Computed values

[DD-PBE0 on HSE06 geometries] zincblende SiGe, Ag_{Si} defect, an ordered alloy, charge 0, spin 1/2, about Cs symmetry, nucleus: Ge with 3 Si at 2.36 to 2.38 Å and 1 Ag at 2.47 Å, 4.09 Å from the atom with the most spin (remark: not the lowest state that a search found; not HSE06's ground state; may be spin-contaminated; sensitive to the k-mesh): Voronoi spin population of the atom = 0.110 electrons
[r2SCAN+rVV10] hydroxylated α-cristobalite SiO₂(101) (single silanols, 4.9 OH/nm²), band of the antisymmetric Si-O stretch of O bonded to two Si (one mode per cell) at the reacting site before the step O-SiMe3* + SiH(NMe2)3 → O-SiH(NMe2)2* + SiMe3(NMe2) (earlier: SiMe3(NMe2) binds at O-H and loses NMe2 as HNMe2), supercell cross-section 1.6 nm² (remark: such values missed their lab check in r2SCAN+rVV10): vibrational frequency in the harmonic approximation = 1084 cm-1, harmonic wavenumber after deuteration (H → D) = 1084 cm-1
[ωB97M-V//r2SCAN+rVV10] Zr(NEtMe)4 adsorbed on GaN(0001), with OH on three in four of the top Ga atoms and H2O on the rest, coverage 0.95 per nm², intact (remark: not checked against measurements; the slab has an unscreened polarization field; the surface is metastable, as it has a lower form; at best metastable, as a reacted form is lower in r2SCAN+rVV10): E_slab+ads − E_slab − E_ads,free = -1.11 eV
[r2SCAN meta-GGA] C2/m β-Ga₂O₃ with 8.33% Mn-for-Ga substitution (3.2×10²¹ dopants per cm³), neutral charge state, periodic dopant images, 6 O nearest neighbours, cell held at the pristine r2SCAN lattice, point symmetry m (Cs) (remark: not checked against measurements; another form is close in energy, and other methods may prefer it): interatomic distance from Mn averaged over its first nearest neighbors (1NN) = 2.020 angstrom, shortest bond length around Mn = 1.895 angstrom, longest bond distance from Mn to its first coordination shell = 2.142 angstrom, deviation of the manganese position from the ideal site = 0.01 angstrom, magnetic moment per dopant atom = 4 μ_B, mean undoped-host bond length at the substitution site = 1.998 angstrom